Simulation summary

Task: estimate the hybrid DFT (HSE06) result for a Zn substitutional on Sn (Zn(Sn)) in tetragonal Mg₉GaSn₂ [P4/mmm] (1 in 8) (remark: doubtful: it includes the strain energy of another functional's geometry).
Answer: substitution energy 0.67 eV

Q: What does PET-OMAD-S+D3(BJ) (machine-learned potential) give for orthorhombic RhAsTe [Pca2₁]?
A: The shear modulus (Hill average) is 71.30 GPa, the Young's modulus (Hill average) is 182.4 GPa, the Poisson's ratio (Hill average) is 0.279, the longitudinal speed of sound in a polycrystal is 5.102 km/s, the transverse speed of sound in a polycrystal is 2.823 km/s and the elastic Debye temperature is 351.6 K.

Task: estimate the PET-MAD-S 1.6 (machine-learned potential) result for a neutral Ti-site vacancy (V(Ti)) (site 2 of 7) in triclinic Ti₁₃Co₂ [P1̄] (30-atom cell, Ti-rich).
Answer: formation energy 1.27 eV

Q: What does HSEsol give for φ-AgIn₂?
A: The density of states within about 0.4 eV of the Fermi level is 0.324 states/eV per atom.

Q: What does hybrid DFT (HSE06) give for cubic Ca₃ZnN [Pm3̄m]?
A: The density of states within about 0.4 eV of the Fermi level is 0.417 states/eV per atom.

Q: What does hybrid DFT (HSE06) give for a neutral In-site vacancy (V(In)) (4-fold site) in trigonal In₂AlN₂As [P3m1] (24-atom cell)?
A: The density of states within about 0.4 eV of the Fermi level is 0.309 states/eV per atom.

Task: estimate the HSE06+D3(BJ) result for a neutral Ga-site vacancy (V(Ga)) (site 3 of 5) in trigonal ordered In₀.₃₇₅Ga₀.₆₂₅Se [P3m1] (64-atom cell) (remark: doubtful: the moment doesn't fit the electron count, so bands are partly filled on this k-mesh).
Answer: calculated widest gap near the Fermi level 0.867 eV, calculated gap between filled and empty levels 0.000 eV, net spin moment of the cell 0.690 μB and largest spin moment on one atom 0.058 μB

Q: What does DFT (r2SCAN) give for a neutral Pt-site vacancy (V(Pt)) (next to 3 Au, 6 Cu and 3 Pt) in monoclinic Pt₃Au₂Cu₄ [C2/m] (36-atom cell, from the pure elements)?
A: The formation energy is 1.00 eV.